First-principles data

Formula  Symmetry  System  Theory  Remark  Result
(100)-oriented Hf3NiGe2 surface  Pnma, #62  d_slab = 10.6 Å  PET-OMat-S (machine-learned potential)  -  γ_surf 1.63 J m-2
Al5NAs4  Cm  (010) surface, 3.8 Å film  LDA  -  ionization potential 5.65 eV
Hf3Ti2N5  I4/mmm, #139  neutral H at an interstitial site (H(i)), periodic cell with 50 atoms  HSE  -  D(E) averaged from about 0.4 eV below to about 0.4 eV above E_F 0.322 states/eV per atom
Ba3Cu2O6  I4/mmm  -  vdW-DF-cx  doubtful: it includes the strain energy of another functional's geometry  formation energy -1.94 eV atom⁻¹
Mn5FeGe3  P63/mcm, #193  neutral vacancy on the Fe sublattice (VFe), 36-site supercell, all Δμ = 0 relative to the elemental phases  LDA  doubtful: it includes the strain energy of another functional's geometry  formation energy E_f 0.79 eV
enargite-type Cu3PSe4  -  Rh substitutional on Cu (RhCu) (site 1 of 2), site fraction 1/12  r²SCAN  -  theoretical gap between the highest occupied and lowest unoccupied levels 0.000 eV
Ca2Ge3O8  C2/m, #12  -  HISS  -  theoretical min. direct gap 6.451 eV
Rh5PtAl6  C2/m, #12  Zn substitutional on Al (ZnAl) (next to 6 Al, 1 Pt and 7 Rh), site fraction 1/18  HSE  -  D(E) averaged from about 0.4 eV below to about 0.4 eV above E_F 0.248 states/eV per atom